amorphous SiO2 with 4.1 OH per nm², reaction O-H* + Hf(MeCp)2Me2 → O-Hf(MeCp)Me2* + MeCpH (Hf(MeCp)2Me2 = dimethylbis(methylcyclopentadienyl)hafnium), 1.45 nm² cell, gas at 10 Pa by transition-state theory on r2SCAN+rVV10 (remark: this method missed its lab check on sticking probabilities; one patch of a glass that a learned potential made; the saddle may be that of another motion; the slab has a lower form; with estimated vibrations) → log10 of the forward prefactor in s⁻¹ at 250 °C, with the adsorbed state as the initial state 11.1, log10(k/s⁻¹) from the adsorbed state at 250 °C -0.5
clean Mo(110), reaction AlMe2(OiPr) → AlMe2* + OiPr* (AlMe2(OiPr) = isopropoxodimethylaluminium), 1.12 nm² cell, gas at 10 Pa by transition-state theory on r2SCAN+rVV10 (remark: this method missed its lab check on sticking probabilities; a lower path may exist; other bonds change too; with estimated vibrations) → log10 of the forward prefactor in s⁻¹ at 250 °C, with the adsorbed state as the initial state 12.7, log10(k/s⁻¹) from the adsorbed state at 250 °C 7.3